Calculated properties

At the vdW-DF-cx level, Rb2BaCd2Se4 [C2/m] (remark: doubtful) shows a directional harmonic mean hole mass ⟨1/mh*⟩⁻¹ of 0.943 m0. At the BEEF-vdW level, RhPdNi2Sn2 [P4mm] shows a theoretical bandgap energy of 0.00 eV.